Relaxed structures from a DFT study of the aqueous equilibrium [WO2(C2HO4)(C2O4)(H2O)]⁻ + C2H2O4 ⇌ [WO(C2HO4)(C2O4)2(H2O)]⁻ + H2O; ligand, in any protonation state: oxalate

They can include metastable forms and fragments. Learned potentials proposed many of the starting structures.

A dissolved species (6 C, 5 H, 15 O and 1 W atoms, charge -1, singlet), relaxed in B3LYP-D4 in a continuum of water:
27
pbc="F F F"
W 0.448 -1.569 -0.258
O 1.784 -1.904 4.2
C 0.702 -1.372 4.133
O 0.023 -0.981 5.196
C -0.019 -1.085 2.789
O 0.64 -1.473 1.756
O -1.113 -0.533 2.812
O 2.829 2.674 0.443
C 1.742 2.81 -0.069
O 1.253 3.987 -0.421
C 0.788 1.624 -0.379
O 1.218 0.48 -0.06
O -0.303 1.906 -0.906
O -0.005 -0.874 -2.067
C -0.695 -1.26 -3.104
O -0.924 -2.399 -3.446
C -1.236 -0.064 -3.939
O -1.171 1.13 -3.389
O -1.703 -0.246 -5.042
O -1.486 -0.379 0.131
O 2.036 -2.158 -0.58
O -0.533 -2.987 -0.3
H -0.826 -0.576 4.921
H 0.364 3.856 -0.814
H -0.786 1.146 -2.476
H -1.624 -0.283 1.103
H -1.401 0.53 -0.232

A dissolved species (6 C, 3 H, 14 O and 1 W atoms, charge -1, singlet), relaxed in B3LYP-D4 in a continuum of water:
24
pbc="F F F"
W -1.027 -1.264 0.341
O -0.388 0.85 -0.66
C -0.499 1.177 -1.839
O -0.985 0.439 -2.784
C -0.024 2.583 -2.261
O 0.446 3.347 -1.453
O -0.198 2.811 -3.547
O -0.586 0.035 1.942
C -1.509 0.815 2.411
O -1.398 1.601 3.334
C -2.849 0.635 1.641
O -2.74 -0.257 0.682
O -3.858 1.25 1.906
O 3.529 -1.238 -0.657
C 3.31 -1.683 0.444
O 4.265 -2.102 1.256
C 1.884 -1.814 1.042
O 0.955 -1.418 0.222
O 1.738 -2.252 2.166
O -1.435 -1.644 -1.324
O -1.371 -2.703 1.203
H 0.112 3.71 -3.778
H 3.876 -2.42 2.097
H -1.247 -0.459 -2.384

A dissolved species (6 C, 3 H, 14 O and 1 W atoms, charge -1, singlet), relaxed in B3LYP-D4 in a continuum of water:
24
pbc="F F F"
W 0.514 -1.224 -0.134
O 1.692 -0.439 1.358
C 1.287 -0.371 2.6
O 1.932 0.065 3.528
C -0.137 -0.941 2.734
O -0.588 -1.351 1.573
O -0.745 -1.004 3.779
O -1.25 4.06 0.396
C -0.96 3.022 -0.37
O -1.054 3.05 -1.576
C -0.488 1.773 0.425
O -0.202 0.761 -0.304
O -0.428 1.855 1.648
O 0.426 -1.168 -2.18
C -0.655 -1.496 -2.843
O -0.771 -1.487 -4.048
C -1.777 -1.905 -1.87
O -1.371 -1.817 -0.627
O -2.88 -2.258 -2.222
O 1.193 -2.78 -0.022
O 2.329 -0.394 -0.952
H -1.099 3.815 1.334
H 2.784 0.251 -0.378
H 2.246 -0.018 -1.849

A dissolved species (6 C, 1 H, 13 O and 1 W atoms, charge -1, singlet), relaxed in B3LYP-D4 in a continuum of water:
21
pbc="F F F"
W 0.181 -0.913 -0.099
O -0.28 1.318 -0.118
C -0.275 1.851 0.994
O -0.52 3.103 1.166
C 0.039 0.96 2.218
O 0.265 -0.265 1.877
O 0.055 1.429 3.338
O -1.706 -1.032 0.752
C -2.785 -1.214 0.041
O -3.91 -1.331 0.479
C -2.436 -1.266 -1.455
O -1.143 -1.118 -1.629
O -3.244 -1.421 -2.342
O 2.961 -0.067 -3.025
C 2.372 -0.234 -1.982
O 1.119 -0.615 -1.877
C 2.989 -0.029 -0.589
O 2.104 -0.268 0.338
O 4.139 0.307 -0.401
O 0.547 -2.537 0.195
H -0.472 3.345 2.117

A dissolved species (6 C, 3 H, 14 O and 1 W atoms, charge -1, singlet), relaxed in B3LYP-D4 in a continuum of water:
24
pbc="F F F"
W -1.692 -0.809 0.347
O 0.002 0.869 -0.078
C 0.197 1.482 -1.123
O -0.491 1.357 -2.211
C 1.359 2.496 -1.171
O 2.046 2.696 -0.199
O 1.483 3.07 -2.351
O -0.892 -0.309 2.23
C -1.362 0.708 2.883
O -0.999 1.101 3.977
C -2.504 1.411 2.094
O -2.722 0.831 0.937
O -3.108 2.374 2.514
O 1.973 -3.504 1.001
C 2.018 -3.015 -0.105
O 2.978 -3.2 -0.992
C 0.919 -2.066 -0.651
O -0.053 -1.915 0.21
O 1.002 -1.558 -1.747
O -2.053 -0.528 -1.345
O -2.792 -2.038 0.817
H 2.23 3.701 -2.344
H 3.661 -3.799 -0.63
H -1.199 0.645 -2.061

A dissolved species (6 C, 3 H, 14 O and 1 W atoms, charge -1, singlet), relaxed in B3LYP-D4 in a continuum of water:
24
pbc="F F F"
W 1.95 -0.123 0.054
O -0.196 0.79 0.96
C -1.259 0.405 1.408
O -2.369 1.068 1.212
C -1.443 -0.866 2.283
O -2.568 -1.15 2.645
O -0.385 -1.548 2.612
O 2.584 1.64 0.785
C 2.331 2.782 0.183
O 2.698 3.868 0.574
C 1.495 2.572 -1.111
O 1.251 1.314 -1.318
O 1.147 3.504 -1.811
O -2.05 -1.734 -0.554
C -1.546 -1.803 -1.652
O -2.15 -2.201 -2.756
C -0.075 -1.395 -1.918
O 0.585 -1.246 -0.802
O 0.36 -1.242 -3.037
O 1.942 -0.927 1.611
O 3.391 -0.653 -0.704
H -3.115 0.608 1.655
H 0.496 -1.217 2.247
H -3.077 -2.446 -2.566

A dissolved species with 12 outer waters (6 C, 27 H, 26 O and 1 W atoms, charge -1, singlet), relaxed in B3LYP-D4 in a continuum of water:
60
pbc="F F F"
W 0.119 -2.452 -1.634
O 0.146 -0.198 -2.436
C 0.499 0.209 -3.54
O 0.792 -0.544 -4.554
C 0.576 1.727 -3.792
O 0.181 2.507 -2.946
O 1.068 2.031 -4.957
O -0.269 -1.155 0.013
C -1.46 -0.684 0.156
O -1.817 0.165 0.962
C -2.457 -1.281 -0.869
O -1.86 -2.07 -1.725
O -3.641 -1.012 -0.875
O 4.646 -1.312 -1.668
C 4.284 -1.71 -0.585
O 5.101 -1.844 0.442
C 2.823 -2.123 -0.271
O 2.023 -1.984 -1.281
O 2.546 -2.538 0.84
O 0.289 -2.837 -3.333
O 0.063 -3.97 -0.844
H 1.13 3.047 -5.098
H 4.61 -2.188 1.217
H 0.657 -1.506 -4.293
O -3.125 -0.906 4.205
H -3.642 -0.901 3.373
H -2.805 0.017 4.337
O -1.072 -2.659 3.57
H -0.233 -2.164 3.423
H -1.735 -1.982 3.848
O 3.02 1.033 -2.509
H 3.572 0.234 -2.551
H 2.631 0.982 -1.603
O -4.603 -1.271 1.825
H -5.556 -1.446 1.844
H -4.415 -0.936 0.926
O -1.114 2.806 -0.457
H -0.713 2.524 -1.305
H -1.481 1.997 -0.064
O -2.587 -3.295 1.332
H -1.967 -3.111 2.077
H -3.354 -2.723 1.527
O 1.008 3.093 1.213
H 0.236 3.147 0.592
H 1.352 3.993 1.314
O 1.284 4.55 -5.423
H 1.944 4.966 -4.844
H 0.461 5.035 -5.25
O 2.044 0.774 0.073
H 1.786 1.627 0.483
H 1.236 0.233 0.094
O 1.307 -1.257 3.169
H 0.933 -0.358 3.009
H 1.657 -1.556 2.313
O -0.046 1.127 2.849
H -0.651 0.782 2.152
H 0.398 1.893 2.423
O -2.011 1.6 4.687
H -2.544 2.346 4.374
H -1.262 1.531 4.043

A dissolved species with 12 outer waters (6 C, 27 H, 26 O and 1 W atoms, charge -1, singlet), relaxed in B3LYP-D4 in a continuum of water:
60
pbc="F F F"
W -0.841 -2.151 -0.175
O -0.254 0.081 -0.604
C -0.298 0.701 -1.666
O -0.728 0.225 -2.79
C 0.152 2.172 -1.684
O 0.537 2.692 -0.647
O 0.057 2.73 -2.847
O -0.331 -1.298 1.685
C -1.171 -0.517 2.277
O -0.963 0.157 3.272
C -2.538 -0.49 1.542
O -2.516 -1.192 0.44
O -3.499 0.136 1.948
O 3.573 -2.062 -1.41
C 3.465 -2.622 -0.332
O 4.494 -3.022 0.355
C 2.064 -2.938 0.256
O 1.109 -2.318 -0.393
O 1.913 -3.705 1.181
O -1.311 -2.143 -1.871
O -1.24 -3.729 0.371
H 0.319 3.745 -2.85
H 4.338 -3.4 1.307
H -1.019 -0.731 -2.64
O -5.003 1.065 -0.255
H -4.611 0.649 0.542
H -5.327 0.322 -0.787
O 0.56 5.207 -2.896
H 0.328 5.469 -1.961
H 1.503 5.41 -3
O -2.325 -3.454 3.157
H -1.959 -3.631 2.273
H -3.005 -4.133 3.276
O -2.36 -4.524 -2.999
H -2.007 -3.688 -2.635
H -2.625 -4.299 -3.904
O 2.914 -0.401 1.519
H 2.344 0.402 1.626
H 3.803 -0.058 1.345
O 1.307 1.774 1.898
H 0.571 1.439 2.437
H 0.915 2.005 1.03
O 4.465 -3.816 2.769
H 4.038 -4.675 2.913
H 3.889 -3.153 3.243
O 2.885 -1.894 3.784
H 3.263 -1.367 4.503
H 2.886 -1.296 2.991
O -2.79 2.292 -1.343
H -2.836 2.207 -2.307
H -3.593 1.823 -1.006
O 2.406 0.433 -2.25
H 2.693 -0.454 -1.957
H 2.474 0.4 -3.215
O -0.161 5.458 -0.321
H 0.18 4.548 -0.218
H -1.141 5.329 -0.376
O -2.844 4.904 -0.528
H -3.295 5.419 -1.214
H -2.856 3.969 -0.859

A dissolved species with 12 outer waters (6 C, 27 H, 26 O and 1 W atoms, charge -1, singlet), relaxed in B3LYP-D4 in a continuum of water:
60
pbc="F F F"
W -0.686 -1.785 0.052
O 0.55 -1.457 1.704
C 0.16 -1.712 2.909
O 0.828 -1.53 3.919
C -1.263 -2.286 2.934
O -1.753 -2.354 1.728
O -1.833 -2.63 3.949
O -0.406 3.169 2.117
C -0.966 2.448 1.191
O -1.277 2.902 0.099
C -1.268 0.968 1.539
O -1.323 0.184 0.514
O -1.436 0.639 2.705
O -0.838 -1.419 -1.977
C -1.928 -1.657 -2.635
O -2.042 -1.6 -3.85
C -3.067 -2.064 -1.693
O -2.634 -2.119 -0.459
O -4.195 -2.315 -2.052
O -0.088 -3.362 -0.176
O 1.012 -0.79 -0.554
H -0.027 2.672 2.951
H 1.378 -0.078 0.091
H 1.105 -0.347 -1.508
O -4.457 -1.476 -5.355
H -3.657 -1.544 -4.795
H -4.132 -1.124 -6.197
O 1.895 1.149 0.858
H 2.29 0.924 1.727
H 2.595 1.597 0.359
O -0.408 0.329 5.758
H -0.014 0.296 6.644
H -0.051 -0.455 5.297
O -0.019 -0.066 -4.916
H -0.686 -0.75 -4.688
H 0.312 -0.282 -5.801
O -3.007 0.896 -1.855
H -2.407 0.838 -1.091
H -2.468 1.306 -2.568
O 2.807 0.307 3.358
H 2.205 -0.414 3.657
H 3.394 0.506 4.104
O 0.77 2.213 4.133
H 0.286 1.603 4.744
H 1.512 1.667 3.8
O -1.488 2.112 -3.883
H -0.794 2.524 -3.325
H -1.009 1.406 -4.367
O 3.325 -2.564 -0.291
H 2.504 -2.064 -0.448
H 3.783 -2.048 0.41
O 4.626 -1.114 1.709
H 3.99 -0.601 2.257
H 5.22 -0.447 1.333
O 0.483 2.961 -2.079
H 1.023 3.764 -2.112
H -0.053 3.029 -1.262
O 1.47 0.459 -2.666
H 1.17 1.375 -2.454
H 0.986 0.213 -3.491

A dissolved species with 12 outer waters (6 C, 27 H, 26 O and 1 W atoms, charge -1, singlet), relaxed in B3LYP-D4 in a continuum of water:
60
pbc="F F F"
W -0.117 -1.275 -0.871
O 1.075 -0.831 0.747
C 0.973 -1.451 1.884
O 1.708 -1.283 2.841
C -0.184 -2.458 1.857
O -0.722 -2.512 0.675
O -0.525 -3.123 2.819
O -2.805 2.503 2.058
C -2.946 1.54 1.178
O -3.9 1.472 0.425
C -1.862 0.442 1.176
O -1.449 0.109 0
O -1.502 -0.047 2.239
O -0.738 -0.472 -2.652
C -1.787 -0.904 -3.301
O -2.176 -0.481 -4.367
C -2.471 -2.037 -2.517
O -1.835 -2.285 -1.41
O -3.473 -2.615 -2.894
O 0.927 -2.472 -1.514
O 1.081 0.314 -1.35
H -1.918 2.492 2.569
H 1.829 0.653 -0.739
H 1.361 0.456 -2.336
O 1.612 -2.044 -4.36
H 1.439 -2.383 -3.464
H 2.408 -2.514 -4.654
O 4.176 -0.629 1.411
H 3.487 -0.798 2.082
H 4.047 -1.351 0.75
O -0.534 2.664 3.266
H -0.494 3.452 3.83
H -0.186 1.908 3.822
O 3.713 -2.609 -0.472
H 4.289 -2.55 -1.25
H 2.809 -2.55 -0.831
O 1.853 0.588 -3.753
H 2.784 0.858 -3.771
H 1.842 -0.355 -4.068
O 2.953 1.339 0.074
H 3.599 1.814 -0.471
H 3.466 0.648 0.584
O -2.66 4.743 -0.072
H -2.058 4.078 -0.484
H -2.905 4.333 0.772
O 0.929 3.105 0.911
H 0.488 2.879 1.759
H 1.649 2.453 0.782
O -4.935 -2.19 -5.298
H -4.381 -2.272 -4.495
H -4.535 -1.456 -5.788
O -0.854 2.928 -1.139
H -1.147 2.002 -1.155
H -0.186 2.955 -0.407
O -1.095 -1.519 5.176
H -0.856 -2.128 4.45
H -0.862 -1.996 5.987
O 0.524 0.675 4.712
H 1.172 0.255 4.121
H -0.095 -0.066 4.926
